DFT results

formula; symmetry; case; method; cleavage energy [J/m^2]
ZrPtSSe3; Pm; sheet, 2 layers; HSE06+D3; 0.31